Al1 In2 S4 in I4̄, at the lattice parameters of In₂AlSe₄ by MS-B86bl → near-Fermi-level density of states (DOS, window half-width ≈ 0.2 eV) 0.386 states/eV per atom
Co1 Ni1 Pt1 in P3m1 by WC → near-Fermi-level density of states (DOS, window half-width ≈ 0.2 eV) 1.155 states/eV per atom, mean Fermi velocity ⟨vF⟩ 3.304 10⁵ m/s, spin polarization ratio near the Fermi energy -69.71 %, maximum site-projected spin moment 1.845 Bohr magnetons